orthorhombic Sc$_3$Ir$_2$Co [Cmmm] by PET-OMat-S (machine-learned potential) -> B$_0$ 146 GPa
AgPtCuAl5 [Cmcm] by EAM (force field) -> B$_0$ 102 GPa
monoclinic Ge$_5$Si [P2$_1$] by GGA-PBEsol -> B$_0$ 63 GPa
ScIn2GaO6 [R3] by SevenNet-0 (machine-learned potential) -> B$_0$ 163 GPa
Ni4CuAl3 [P4/mmm] by GGA-PBEsol -> B$_0$ 179 GPa
MgPtSn [P-62m] by GGA-PBEsol -> B$_0$ 103 GPa
MnPt2Al [P4/mmm] by r²SCAN (remark: not the ground state) -> B$_0$ 189 GPa
orthorhombic TiNb$_2$Si$_6$ [C222] by PET-OMat-S (machine-learned potential) -> B$_0$ 161 GPa
orthorhombic Ti$_4$Ni$_2$P$_3$ [Amm2] by MACE-MPA-0 (machine-learned potential) -> B$_0$ 170 GPa
Ti3TlC [Pm-3m] by HSE -> B$_0$ 166 GPa
monoclinic ordered In$_{0.5}$Ga$_{1.5}$Se$_2$Te [Cm] by GGA-PBEsol -> B$_0$ 27 GPa
tetragonal Mg$_2$Y$_3$ScPd$_6$ [I4mm] by r²SCAN -> B$_0$ 100 GPa
WC-type ZrSe [P$\bar{6}$m2] by GGA-PBEsol -> B$_0$ 131 GPa
monoclinic Ba$_2$Sr$_3$SnS$_6$ [C2] by PET-MAD-S 1.6 (machine-learned potential) -> B$_0$ 45 GPa
Ag5Cu4 [Fmmm] by MEAM (force field) -> B$_0$ 122 GPa
rhombohedral Hf$_2$WTiC$_4$ [R3m] by PET-OMat-S (machine-learned potential) -> B$_0$ 264 GPa
La2Zn3AlGe4 [P-4m2] by r²SCAN -> B$_0$ 77 GPa
tetragonal ordered Al$_{0.25}$In$_{0.5}$Ga$_{0.25}$N [I$\bar{4}$] by r²SCAN -> B$_0$ 170 GPa
monoclinic K$_4$ZnCdPbSn [Cm] by PET-OMAD-S (machine-learned potential) -> B$_0$ 14 GPa
monoclinic BaSr$_2$Ag$_3$O$_6$ [C2/m] by r²SCAN -> B$_0$ 101 GPa
tetragonal YRuIrSi$_2$ [I$\bar{4}$m2] by GGA-PBEsol -> B$_0$ 179 GPa
orthorhombic ordered Ba$_{0.75}$Sr$_{0.25}$O [Cmmm] by GGA-PBEsol -> B$_0$ 81 GPa
cubic BaLu$_2$O$_4$ [Fd$\bar{3}$m] by SevenNet-0 (machine-learned potential) -> B$_0$ 111 GPa
monoclinic TaMoReSe$_6$ [Cm] by rVV10 -> B$_0$ 49 GPa